First-principles data

YSbI₆ in R3 by PBE+D3(BJ) -> mh* (harmonic average over directions) 1.173 mₑ
SiSn in P3m1, ε_biax = -1.5% in the (0001) plane by PBEsol (remark: doubtful: the gap is so narrow that the bands may be inverted) -> mh* (harmonic average over directions) 0.119 mₑ
ScBiAl₂O₆ in R3, ε_biax = +2% in the (0001) plane by r²SCAN -> mh* (harmonic average over directions) 1.630 mₑ, ΔE vs. the undeformed cell 11.39 meV per atom, direction-averaged in-plane stress σip (positive for tension) 8.881 GPa
Sc₄Al₃N₇ in R-3m, ε_biax = +1% in the (0001) plane by r²SCAN -> mh* (harmonic average over directions) 0.450 mₑ, ΔE vs. the undeformed cell 3.309 meV per atom, direction-averaged in-plane stress σip (positive for tension) 5.501 GPa
LaLuSc₂O₆ in Pm by PBEsol (remark: doubtful) -> mh* (harmonic average over directions) 1.267 mₑ
YScGaN₃ in P3m1, +2% [11-20] uniaxial strain, lateral dimensions fixed by PBEsol -> mh* (harmonic average over directions) 0.606 mₑ, ΔE vs. the undeformed cell 4.681 meV per atom, stress along the uniaxial loading direction (positive for tension) 6.486 GPa
HfGeSi₄N₈ in I-4, +1% [001] uniaxial strain by GFN1-xTB (tight binding) (remark: doubtful) -> mh* (harmonic average over directions) 6.420 mₑ
tantalum pentoxide in Pbam, applied [100]–[010] shear of +1.2% by PBE (remark: doubtful) -> mh* (harmonic average over directions) 4.934 mₑ
WMoS₄ in P-6m2, ε_biax = -1.5% in the (0001) plane by GFN1-xTB (tight binding) (remark: doubtful: it relaxed to a cell whose proportions differ from the given one's by over 8%) -> mh* (harmonic average over directions) 0.808 mₑ, ΔE vs. the undeformed cell 5.366 meV per atom, direction-averaged in-plane stress σip (positive for tension) -3.394 GPa
PbCdSe₂ in R3m by PBEsol -> mh* (harmonic average over directions) 0.558 mₑ
GaAlN₂ in Cm, ε_biax = -2.4% in the (100) plane by PBE -> mh* (harmonic average over directions) 0.652 mₑ, ΔE vs. the undeformed cell 17.96 meV per atom, direction-averaged in-plane stress σip (positive for tension) -11.11 GPa
RbO in Immm by LDA -> mh* (harmonic average over directions) 2.168 mₑ